Relaxed structures from a DFT study of W on Ge's site at the 30° Shockley partial in Ge (Fd-3m)

They can include metastable forms and reference structures, such as a clean host or a free molecule. Learned potentials proposed many of the starting structures, and made any amorphous part.

The defect in the dipole's cell (Ge575W, charge -1, net moment 3 μB), relaxed in r2SCAN:
576
Lattice="21.4749 -19.7064 0.976 20.3655 19.7064 -0.8394 0 0 16.0607" pbc="T T T"
Ge 12.514 9.422 -0.333
Ge 28.776 10.245 -0.289
Ge 17.227 6.144 -0.162
Ge 26.501 6.958 -0.188
Ge 19.526 9.417 -0.152
Ge 26.475 9.408 -0.199
Ge 14.85 10.248 -0.223
Ge 14.868 12.724 -0.212
Ge 17.283 3.686 -0.09
Ge 24.253 3.681 -0.071
Ge 24.195 6.136 -0.132
Ge 19.549 6.959 -0.132
Ge 21.847 10.233 -0.147
Ge 21.852 12.692 -0.121
Ge 17.212 13.525 -0.136
Ge 24.168 13.512 -0.148
Ge 17.266 15.988 -0.07
Ge 24.204 15.969 -0.083
Ge 21.95 2.859 -0.045
Ge 19.609 16.81 -0.036
Ge 19.76 -0.416 0.091
Ge 15.202 0.404 0.076
Ge 22.063 0.403 0.07
Ge 19.894 -2.871 0.198
Ge 12.938 -0.431 0.154
Ge 12.971 -2.902 0.286
Ge 26.881 -2.877 0.293
Ge 29.328 -6.961 0.441
Ge 10.748 -6.304 0.456
Ge 10.742 -3.897 0.456
Ge 31.669 -3.633 0.503
Ge 8.412 -7.029 0.578
Ge 31.666 -6.117 0.553
Ge 6.141 -2.895 0.696
Ge 34.03 -2.823 0.86
Ge 6.205 -0.41 0.87
Ge 3.95 0.427 0.963
Ge 41.257 -0.421 1.078
Ge 38.958 0.416 1.114
Ge 4.232 2.885 1.196
Ge 34.227 -0.359 1.269
Ge 6.602 3.685 1.279
Ge 6.648 6.152 1.369
Ge 34.556 3.767 1.479
Ge 34.579 6.205 1.532
Ge 8.997 6.936 1.584
Ge 32.247 3.009 1.73
Ge 29.947 7.033 1.688
Ge 29.937 9.465 1.703
Ge 11.35 10.259 1.652
Ge 9.601 -0.654 1.792
Ge 11.438 2.809 1.755
Ge 13.758 3.669 1.835
Ge 13.715 6.135 1.75
Ge 27.664 6.155 1.816
Ge 16.043 6.961 1.827
Ge 16.028 9.426 1.799
Ge 25.315 10.227 1.817
Ge 25.313 12.677 1.841
Ge 18.462 2.863 1.943
Ge 25.417 2.866 1.946
Ge 20.775 3.68 1.949
Ge 27.71 3.699 1.872
Ge 20.716 6.137 1.886
Ge 23.029 6.954 1.875
Ge 23.003 9.409 1.858
Ge 18.358 10.239 1.85
Ge 18.371 12.702 1.874
Ge 20.699 13.518 1.894
Ge 23.073 16.806 1.947
Ge 20.749 15.978 1.962
Ge 16.293 -0.419 2.136
Ge 23.231 -0.42 2.093
Ge 30.062 -0.4 2.075
Ge 11.752 0.381 2.134
Ge 18.593 0.408 2.096
Ge 25.519 0.409 2.072
Ge 18.759 -16.822 2.177
Ge 21.082 -15.991 2.161
Ge 21.134 -13.532 2.241
Ge 21.067 -3.693 2.218
Ge 16.425 -2.875 2.228
Ge 23.378 -2.875 2.229
Ge 16.521 -12.69 2.297
Ge 23.46 -12.712 2.261
Ge 23.478 -10.25 2.297
Ge 16.523 -10.24 2.328
Ge 18.834 -9.421 2.29
Ge 25.808 -9.437 2.348
Ge 18.812 -6.967 2.281
Ge 25.797 -6.973 2.332
Ge 14.174 -6.164 2.345
Ge 21.124 -6.149 2.274
Ge 14.131 -3.71 2.292
Ge 28.084 -3.686 2.342
Ge 32.22 0.643 2.344
Ge 28.126 -6.152 2.418
Ge 9.582 -3.011 2.43
Ge 30.405 -2.828 2.424
Ge 30.494 -10.285 2.518
Ge 11.895 -9.457 2.454
Ge 11.882 -7.019 2.478
Ge 32.846 -6.965 2.588
Ge 7.255 -6.217 2.605
Ge 7.276 -3.779 2.649
Ge 35.191 -6.161 2.772
Ge 35.233 -3.693 2.843
Ge 7.577 0.373 2.798
Ge 37.603 -2.894 2.93
Ge 2.827 -0.426 2.956
Ge 0.542 0.416 3.002
Ge 37.88 -0.433 3.134
Ge 35.62 0.404 3.195
Ge 7.801 2.821 3.27
Ge 35.696 2.886 3.427
Ge 10.177 6.076 3.628
Ge 33.428 7.013 3.56
Ge 10.173 3.58 3.687
Ge 31.099 3.89 3.702
Ge 31.089 6.297 3.696
Ge 12.514 6.932 3.732
Ge 12.518 9.415 3.687
Ge 28.782 10.255 3.736
Ge 26.503 6.971 3.829
Ge 26.476 9.422 3.817
Ge 14.855 10.237 3.797
Ge 14.876 12.707 3.816
Ge 14.954 2.854 3.889
Ge 28.871 2.891 3.88
Ge 17.276 3.681 3.929
Ge 24.252 3.685 3.947
Ge 17.22 6.142 3.856
Ge 24.198 6.141 3.885
Ge 19.544 6.957 3.885
Ge 19.524 9.417 3.863
Ge 21.846 10.235 3.869
Ge 21.856 12.695 3.892
Ge 17.215 13.517 3.887
Ge 24.176 13.515 3.865
Ge 24.222 15.974 3.927
Ge 21.95 2.862 3.971
Ge 17.27 15.978 3.961
Ge 19.607 16.806 3.987
Ge 19.785 -0.414 4.104
Ge 26.641 -0.414 4.117
Ge 15.082 0.402 4.127
Ge 22.077 0.407 4.091
Ge 28.907 0.419 4.058
Ge 22.22 -16.819 4.158
Ge 17.633 -15.982 4.21
Ge 24.559 -15.99 4.188
Ge 17.595 -3.696 4.237
Ge 19.897 -2.87 4.214
Ge 12.773 -0.454 4.234
Ge 17.669 -13.525 4.284
Ge 24.618 -13.528 4.271
Ge 19.984 -12.704 4.259
Ge 26.959 -12.717 4.342
Ge 19.992 -10.245 4.294
Ge 15.366 -9.422 4.346
Ge 22.312 -9.428 4.301
Ge 15.345 -6.972 4.341
Ge 22.293 -6.969 4.29
Ge 24.615 -6.156 4.323
Ge 17.65 -6.15 4.289
Ge 24.562 -3.697 4.26
Ge 12.974 -2.902 4.309
Ge 26.876 -2.864 4.308
Ge 13.067 -10.263 4.429
Ge 26.986 -10.247 4.37
Ge 29.326 -9.435 4.495
Ge 29.336 -6.951 4.451
Ge 10.7 -6.169 4.482
Ge 31.675 -6.097 4.549
Ge 10.684 -3.707 4.489
Ge 31.687 -3.601 4.493
Ge 8.402 -7.01 4.601
Ge 6.183 -2.929 4.704
Ge 6.395 -0.46 4.818
Ge 34.082 -2.857 4.855
Ge 4.091 0.405 4.929
Ge 32.315 0.64 4.917
Ge 41.245 -0.427 5.138
Ge 34.463 -0.419 5.188
Ge 38.97 0.416 5.192
Ge 4.253 2.874 5.2
Ge 6.615 3.676 5.275
Ge 6.657 6.147 5.373
Ge 34.591 3.777 5.461
Ge 34.592 6.214 5.539
Ge 32.297 2.992 5.596
Ge 9.003 6.936 5.593
Ge 29.948 7.036 5.734
Ge 29.939 9.467 5.733
Ge 11.348 10.269 5.662
Ge 11.406 2.791 5.786
Ge 13.704 6.122 5.773
Ge 27.661 6.162 5.832
Ge 16.035 6.952 5.848
Ge 16.026 9.419 5.821
Ge 25.312 10.227 5.836
Ge 13.741 3.65 5.858
Ge 27.705 3.708 5.879
Ge 20.717 6.139 5.902
Ge 23.03 6.955 5.892
Ge 23.001 9.409 5.875
Ge 18.358 10.232 5.868
Ge 18.376 12.694 5.893
Ge 25.305 12.676 5.864
Ge 20.704 13.516 5.91
Ge 30.289 -0.355 5.971
Ge 18.467 2.865 5.959
Ge 25.415 2.866 5.964
Ge 20.778 3.682 5.967
Ge 20.757 15.976 5.977
Ge 23.084 16.807 5.957
Ge 16.329 -0.42 6.11
Ge 23.225 -0.418 6.127
Ge 18.619 0.41 6.092
Ge 25.512 0.41 6.114
Ge 18.76 -16.817 6.197
Ge 21.082 -15.984 6.182
Ge 21.069 -3.691 6.236
Ge 16.429 -2.876 6.237
Ge 23.379 -2.873 6.247
Ge 21.134 -13.525 6.259
Ge 16.532 -12.683 6.307
Ge 23.46 -12.702 6.279
Ge 16.527 -10.234 6.343
Ge 23.482 -10.24 6.313
Ge 18.838 -9.418 6.307
Ge 18.812 -6.964 6.3
Ge 25.81 -6.959 6.345
Ge 21.124 -6.147 6.291
Ge 14.137 -3.713 6.314
Ge 28.111 -3.658 6.348
Ge 11.576 0.356 6.258
Ge 11.896 -9.46 6.44
Ge 25.814 -9.425 6.365
Ge 11.887 -7.024 6.44
Ge 14.18 -6.166 6.353
Ge 28.143 -6.132 6.427
Ge 30.446 -2.797 6.422
Ge 30.495 -10.284 6.531
Ge 32.839 -6.951 6.599
Ge 7.246 -6.223 6.637
Ge 9.548 -2.999 6.581
Ge 7.253 -3.786 6.704
Ge 35.189 -6.169 6.792
Ge 35.236 -3.705 6.871
Ge 2.895 -0.424 6.925
Ge 7.388 0.411 6.922
Ge 37.595 -2.89 6.953
Ge 0.609 0.416 6.992
Ge 37.801 -0.42 7.181
Ge 35.525 0.447 7.243
Ge 9.528 -0.647 7.255
Ge 7.764 2.844 7.303
Ge 35.673 2.913 7.447
Ge 10.167 6.083 7.647
Ge 33.434 7.017 7.571
Ge 10.154 3.589 7.709
Ge 31.16 3.735 7.664
Ge 31.135 6.185 7.685
Ge 12.506 6.939 7.747
Ge 12.513 9.424 7.7
Ge 26.499 6.966 7.847
Ge 26.473 9.414 7.833
Ge 14.852 10.242 7.816
Ge 28.777 10.244 7.759
Ge 14.873 12.714 7.84
Ge 14.968 2.853 7.902
Ge 28.882 2.905 7.876
Ge 17.282 3.688 7.944
Ge 17.226 6.146 7.872
Ge 24.195 6.137 7.903
Ge 19.548 6.96 7.902
Ge 19.525 9.419 7.883
Ge 21.846 10.235 7.887
Ge 21.85 12.694 7.913
Ge 17.216 13.519 7.901
Ge 24.166 13.513 7.886
Ge 29.083 0.458 7.987
Ge 21.951 2.859 7.99
Ge 24.254 3.682 7.966
Ge 17.273 15.98 7.978
Ge 24.202 15.971 7.951
Ge 19.615 16.809 8.001
Ge 19.765 -0.414 8.136
Ge 26.778 -0.402 8.089
Ge 15.199 0.404 8.111
Ge 22.072 0.404 8.125
Ge 22.232 -16.818 8.17
Ge 17.625 -15.982 8.228
Ge 24.571 -15.991 8.194
Ge 19.896 -2.869 8.232
Ge 12.935 -0.43 8.187
Ge 17.665 -13.524 8.301
Ge 24.625 -13.529 8.28
Ge 19.982 -12.702 8.276
Ge 19.996 -10.243 8.31
Ge 22.316 -9.423 8.317
Ge 22.302 -6.963 8.304
Ge 17.643 -6.147 8.307
Ge 24.625 -6.146 8.336
Ge 17.592 -3.691 8.255
Ge 24.579 -3.685 8.271
Ge 12.97 -2.901 8.318
Ge 26.902 -2.858 8.318
Ge 26.966 -12.724 8.351
Ge 26.989 -10.251 8.383
Ge 13.053 -10.244 8.443
Ge 15.363 -9.426 8.362
Ge 15.337 -6.976 8.358
Ge 29.327 -9.434 8.508
Ge 29.336 -6.948 8.465
Ge 10.747 -6.302 8.489
Ge 10.74 -3.896 8.488
Ge 31.68 -3.59 8.512
Ge 8.411 -7.029 8.618
Ge 31.671 -6.088 8.567
Ge 6.139 -2.894 8.731
Ge 34.069 -2.855 8.87
Ge 6.199 -0.409 8.905
Ge 3.942 0.427 9
Ge 41.29 -0.424 9.127
Ge 34.403 -0.419 9.222
Ge 39.006 0.414 9.184
Ge 4.23 2.885 9.229
Ge 6.6 3.686 9.31
Ge 6.647 6.153 9.4
Ge 34.575 3.763 9.5
Ge 34.589 6.203 9.554
Ge 8.996 6.939 9.613
Ge 32.28 2.969 9.677
Ge 29.979 6.982 9.725
Ge 29.952 9.428 9.736
Ge 11.345 10.274 9.678
Ge 9.598 -0.653 9.823
Ge 11.436 2.809 9.786
Ge 13.713 6.136 9.782
Ge 27.675 6.158 9.84
Ge 16.027 9.427 9.839
Ge 13.756 3.671 9.867
Ge 27.726 3.709 9.894
Ge 20.717 6.137 9.919
Ge 16.041 6.962 9.862
Ge 23.03 6.954 9.909
Ge 23.004 9.409 9.891
Ge 18.357 10.24 9.886
Ge 25.316 10.226 9.852
Ge 18.37 12.702 9.914
Ge 25.313 12.676 9.874
Ge 20.697 13.519 9.93
Ge 18.464 2.863 9.976
Ge 25.439 2.864 9.973
Ge 20.777 3.68 9.983
Ge 20.747 15.978 10.001
Ge 23.071 16.806 9.983
Ge 23.301 -0.411 10.128
Ge 30.184 -0.396 10.06
Ge 18.592 0.408 10.132
Ge 25.622 0.41 10.109
Ge 32.402 0.588 10.108
Ge 18.759 -16.818 10.213
Ge 21.082 -15.989 10.194
Ge 21.081 -3.686 10.248
Ge 16.291 -0.42 10.17
Ge 11.748 0.382 10.166
Ge 21.136 -13.529 10.273
Ge 16.528 -12.687 10.326
Ge 23.462 -12.71 10.292
Ge 23.481 -10.247 10.327
Ge 18.839 -9.417 10.32
Ge 18.818 -6.963 10.311
Ge 21.132 -6.143 10.303
Ge 14.131 -3.712 10.322
Ge 16.424 -2.876 10.259
Ge 23.397 -2.868 10.259
Ge 16.528 -10.237 10.357
Ge 25.811 -9.434 10.378
Ge 25.804 -6.969 10.359
Ge 14.174 -6.166 10.376
Ge 28.132 -6.149 10.444
Ge 28.105 -3.683 10.363
Ge 30.493 -10.28 10.547
Ge 11.897 -9.461 10.483
Ge 11.882 -7.023 10.508
Ge 9.581 -3.01 10.462
Ge 30.427 -2.831 10.462
Ge 32.836 -6.944 10.618
Ge 7.255 -6.218 10.641
Ge 7.276 -3.779 10.683
Ge 35.183 -6.146 10.813
Ge 7.575 0.375 10.829
Ge 35.215 -3.676 10.904
Ge 37.594 -2.889 10.965
Ge 2.826 -0.426 11.001
Ge 0.54 0.414 11.058
Ge 37.87 -0.43 11.182
Ge 35.6 0.383 11.269
Ge 7.8 2.822 11.3
Ge 35.68 2.869 11.462
Ge 33.436 7.002 11.587
Ge 10.172 3.583 11.718
Ge 10.176 6.079 11.658
Ge 31.127 6.203 11.731
Ge 12.513 9.424 11.715
Ge 31.18 3.757 11.752
Ge 12.511 6.939 11.76
Ge 26.482 9.414 11.847
Ge 14.848 10.248 11.833
Ge 28.792 10.234 11.763
Ge 14.953 2.854 11.919
Ge 28.895 2.895 11.9
Ge 17.219 6.141 11.887
Ge 24.206 6.136 11.913
Ge 19.543 6.957 11.916
Ge 26.513 6.962 11.859
Ge 19.524 9.416 11.895
Ge 21.846 10.235 11.9
Ge 14.864 12.722 11.856
Ge 21.857 12.694 11.924
Ge 17.206 13.525 11.923
Ge 24.177 13.514 11.898
Ge 21.961 2.861 12
Ge 17.275 3.68 11.96
Ge 24.267 3.68 11.975
Ge 17.254 15.987 12
Ge 24.223 15.973 11.96
Ge 19.595 16.808 12.022
Ge 19.802 -0.414 12.128
Ge 22.102 0.406 12.11
Ge 29.084 0.438 12.127
Ge 22.215 -16.82 12.194
Ge 17.614 -15.984 12.243
Ge 24.555 -15.99 12.221
Ge 19.902 -2.87 12.242
Ge 26.779 -0.415 12.169
Ge 15.078 0.401 12.156
Ge 17.667 -13.526 12.316
Ge 24.616 -13.529 12.303
Ge 19.982 -12.702 12.29
Ge 19.995 -10.242 12.324
Ge 22.316 -9.423 12.331
Ge 22.302 -6.963 12.32
Ge 17.652 -6.151 12.319
Ge 17.599 -3.696 12.266
Ge 24.584 -3.685 12.29
Ge 12.973 -2.904 12.339
Ge 26.914 -2.874 12.344
Ge 12.769 -0.456 12.263
Ge 26.956 -12.719 12.373
Ge 26.984 -10.25 12.401
Ge 15.366 -9.426 12.376
Ge 15.346 -6.976 12.37
Ge 24.626 -6.148 12.352
Ge 13.067 -10.272 12.456
Ge 29.322 -9.437 12.526
Ge 29.33 -6.956 12.482
Ge 10.7 -6.174 12.512
Ge 10.684 -3.711 12.519
Ge 31.675 -3.599 12.546
Ge 8.408 -7.024 12.629
Ge 31.659 -6.089 12.586
W 31.806 0.794 12.594
Ge 6.183 -2.926 12.735
Ge 34.024 -2.752 12.871
Ge 6.398 -0.459 12.851
Ge 4.095 0.406 12.965
Ge 34.057 -0.24 13.095
Ge 41.214 -0.426 13.189
Ge 4.253 2.875 13.232
Ge 38.925 0.413 13.251
Ge 6.615 3.677 13.306
Ge 6.656 6.147 13.404
Ge 34.577 3.782 13.506
Ge 34.59 6.215 13.573
Ge 9.002 6.937 13.624
Ge 11.345 10.272 13.693
Ge 11.406 2.792 13.815
Ge 32.332 2.889 13.788
Ge 13.702 6.124 13.8
Ge 29.968 6.994 13.757
Ge 16.025 9.42 13.849
Ge 29.949 9.435 13.757
Ge 13.739 3.652 13.886
Ge 27.727 3.692 13.917
Ge 20.719 6.137 13.929
Ge 27.672 6.147 13.863
Ge 16.034 6.953 13.877
Ge 23.033 6.952 13.918
Ge 23.003 9.407 13.902
Ge 18.357 10.234 13.898
Ge 25.315 10.222 13.865
Ge 18.374 12.697 13.921
Ge 25.308 12.672 13.893
Ge 20.702 13.517 13.939
Ge 18.469 2.863 13.986
Ge 25.431 2.865 13.994
Ge 20.781 3.68 13.992
Ge 20.755 15.977 14.005
Ge 23.082 16.807 13.987
Ge 16.329 -0.422 14.134
Ge 23.252 -0.42 14.142
Ge 18.62 0.408 14.111
Ge 25.55 0.409 14.131
Ge 18.742 -16.82 14.231
Ge 21.068 -15.988 14.215
Ge 21.128 -13.529 14.291
Ge 16.529 -12.683 14.339
Ge 23.454 -12.707 14.31
Ge 23.478 -10.246 14.343
Ge 18.838 -9.417 14.338
Ge 18.814 -6.963 14.33
Ge 21.127 -6.146 14.32
Ge 14.137 -3.716 14.342
Ge 21.073 -3.69 14.263
Ge 16.429 -2.878 14.264
Ge 23.386 -2.874 14.273
Ge 30.443 -0.379 14.303
Ge 11.577 0.356 14.287
Ge 16.528 -10.234 14.373
Ge 25.808 -9.433 14.396
Ge 25.803 -6.969 14.378
Ge 14.179 -6.17 14.382
Ge 28.109 -3.684 14.396
Ge 11.898 -9.468 14.468
Ge 11.887 -7.031 14.469
Ge 28.134 -6.15 14.463
Ge 30.435 -2.836 14.506
Ge 30.494 -10.283 14.561
Ge 32.831 -6.949 14.629
Ge 9.55 -3 14.61
Ge 7.248 -6.225 14.66
Ge 7.255 -3.788 14.73
Ge 35.166 -6.122 14.819
Ge 35.19 -3.639 14.884
Ge 37.56 -2.871 14.983
Ge 2.893 -0.425 14.957
Ge 0.606 0.415 15.022
Ge 7.395 0.412 14.951
Ge 37.643 -0.394 15.204
Ge 35.297 0.45 15.22
Ge 9.532 -0.648 15.285
Ge 7.766 2.845 15.333
Ge 35.645 2.898 15.49
Ge 33.427 7.014 15.607
Ge 10.156 3.589 15.739
Ge 10.168 6.083 15.677
Ge 31.143 3.746 15.759
Ge 31.124 6.193 15.752
Ge 12.507 6.938 15.777
Ge 14.968 2.852 15.929
Ge 28.874 2.874 15.931
Ge 28.981 0.415 16.074
Ge 22.229 -16.82 16.198
Ge 24.568 -15.992 16.223
Ge 26.701 -0.426 16.158
Ge 17.604 -15.992 16.265
Ge 17.654 -13.532 16.333
Ge 24.622 -13.531 16.31
Ge 19.973 -12.709 16.308
Ge 19.99 -10.25 16.341
Ge 22.31 -9.43 16.348
Ge 22.295 -6.971 16.336
Ge 17.642 -6.149 16.336
Ge 17.59 -3.692 16.283
Ge 24.563 -3.698 16.305
Ge 26.963 -12.728 16.382
Ge 26.985 -10.256 16.414
Ge 15.361 -9.428 16.393
Ge 15.335 -6.977 16.389
Ge 24.616 -6.157 16.368
Ge 13.05 -10.246 16.475
Ge 29.322 -9.442 16.542
